Simulation summary

amorphous InGaZnO₄ bearing 6.9 OH groups per square nanometer, C atom (in C4H10Al; bonded to 3 H and C; C-C 1.53 Å) of reacted AlEt3 (split into C4H10Al (on O) and C2H5 (on Ga)), coverage = 0.86/nm2 / PBEsol ΔSCF on r2SCAN+rVV10 geometries (remark: not checked against measurements; one small patch, and a learned potential made the glass; the surface is metastable, as it has a lower form; other products may be lower) / core-level C 1s binding-energy shift (relative to C bonded to 3 H and C in gaseous AlEt3) -1.06 eV